* MgCdGeO4 (space group Pnma), carriers: electrons: HSE06 hybrid DFT HSE06 conduction-band effective mass in the light-mass direction 0.33 mₑ, largest principal electron effective mass (HSE06) 0.34 mₑ, density of states effective mass for electrons m<sub>de</sub> with the HSE06 hybrid functional 0.33 mₑ, assured conduction-band density of states effective mass at the HSE06 level 0.33 mₑ, HSE06 Fermi surface complexity factor for electrons 1, assured electron complexity factor (HSE06) 1
* Ge2SeS (space group P21/m), carriers: electrons: HSE06 hybrid DFT HSE06 conduction-band effective mass in the light-mass direction 0.23 mₑ, largest principal electron effective mass (HSE06) 0.67 mₑ, assured conduction-band density of states effective mass at the HSE06 level 0.61 mₑ, HSE06 Fermi surface complexity factor for electrons 6.1, assured electron complexity factor (HSE06) 3.1, minimum vertical separation between the two lowest conduction bands near the CBM (HSE06) 0.02 eV
* Zn<sub>4</sub>In<sub>2</sub>As<sub>3</sub>I<sub>5</sub> (space group Pmm2, #25), carriers: both: HSE06 hybrid DFT HSE06 conduction-band effective mass in the light-mass direction 0.11 mₑ, largest principal electron effective mass (HSE06) 0.22 mₑ, density of states effective mass for electrons m<sub>de</sub> with the HSE06 hybrid functional 0.16 mₑ, assured conduction-band density of states effective mass at the HSE06 level 0.16 mₑ, HSE06 Fermi surface complexity factor for electrons 1, assured electron complexity factor (HSE06) 1
* Sb<sub>2</sub>TeSe<sub>2</sub> (space group Pnma, #62), carriers: electrons: HSE06 hybrid DFT HSE06 conduction-band effective mass in the light-mass direction 0.17 mₑ, largest principal electron effective mass (HSE06) 1.48 mₑ, assured conduction-band density of states effective mass at the HSE06 level 0.68 mₑ, HSE06 Fermi surface complexity factor for electrons 3.2, assured electron complexity factor (HSE06) 3.1, minimum vertical separation between the two lowest conduction bands near the CBM (HSE06) 0.00 eV
* ordered Ge<sub>0.5</sub>Si<sub>0.5</sub>As (space group Cm, #8), carriers: electrons: HSE06 hybrid DFT HSE06 conduction-band effective mass in the light-mass direction 0.11 mₑ, largest principal electron effective mass (HSE06) 6.67 mₑ, assured conduction-band density of states effective mass at the HSE06 level 0.82 mₑ, HSE06 Fermi surface complexity factor for electrons 4.5, assured electron complexity factor (HSE06) 4.5, minimum vertical separation between the two lowest conduction bands near the CBM (HSE06) 0.63 eV
* ordered In<sub>0.5</sub>Ga<sub>0.5</sub>F<sub>3</sub> (space group Pn-3, #201), carriers: electrons: HSE06 hybrid DFT HSE06 conduction-band effective mass in the light-mass direction 0.51 mₑ, largest principal electron effective mass (HSE06) 0.51 mₑ, density of states effective mass for electrons m<sub>de</sub> with the HSE06 hybrid functional 0.50 mₑ, assured conduction-band density of states effective mass at the HSE06 level 0.50 mₑ, HSE06 Fermi surface complexity factor for electrons 1, assured electron complexity factor (HSE06) 1
* Sr<sub>3</sub>PbS<sub>4</sub> (space group I4/mmm, #139), carriers: both: HSE06 hybrid DFT HSE06 conduction-band effective mass in the light-mass direction 0.14 mₑ, largest principal electron effective mass (HSE06) 17.84 mₑ, density of states effective mass for electrons m<sub>de</sub> with the HSE06 hybrid functional 0.74 mₑ, assured conduction-band density of states effective mass at the HSE06 level 0.74 mₑ, HSE06 Fermi surface complexity factor for electrons 6.3, assured electron complexity factor (HSE06) 6.3
* hafnium oxysulfide (space group I4/m, #87), carriers: electrons: HSE06 hybrid DFT HSE06 conduction-band effective mass in the light-mass direction 0.89 mₑ, largest principal electron effective mass (HSE06) 1.28 mₑ, assured conduction-band density of states effective mass at the HSE06 level 1.73 mₑ, HSE06 Fermi surface complexity factor for electrons 1.9, assured electron complexity factor (HSE06) 1.9, minimum vertical separation between the two lowest conduction bands near the CBM (HSE06) 0.37 eV
* orthorhombic Sb2Se3 (space group Pnma), carriers: electrons: HSE06 hybrid DFT HSE06 conduction-band effective mass in the light-mass direction 0.17 mₑ, largest principal electron effective mass (HSE06) 2.89 mₑ, assured conduction-band density of states effective mass at the HSE06 level 0.97 mₑ, HSE06 Fermi surface complexity factor for electrons 4.1, assured electron complexity factor (HSE06) 4.1, minimum vertical separation between the two lowest conduction bands near the CBM (HSE06) 0.00 eV
* Ga5AsN6 (space group Cmc21), carriers: electrons: HSE06 hybrid DFT HSE06 conduction-band effective mass in the light-mass direction 0.26 mₑ, assured conduction-band density of states effective mass at the HSE06 level 1.85 mₑ, HSE06 Fermi surface complexity factor for electrons 4.8, assured electron complexity factor (HSE06) 4.8, minimum vertical separation between the two lowest conduction bands near the CBM (HSE06) 0.46 eV, smallest vertical energy difference, up to 5 eV, between the electron band and the next band near the conduction band edge in HSE06 0.46 eV
* ZrTeSe2 (space group P21/m), carriers: both: HSE06 hybrid DFT HSE06 conduction-band effective mass in the light-mass direction 0.08 mₑ, largest principal electron effective mass (HSE06) 2.64 mₑ, density of states effective mass for electrons m<sub>de</sub> with the HSE06 hybrid functional 0.89 mₑ, assured conduction-band density of states effective mass at the HSE06 level 0.89 mₑ, HSE06 Fermi surface complexity factor for electrons 7.8, assured electron complexity factor (HSE06) 7.8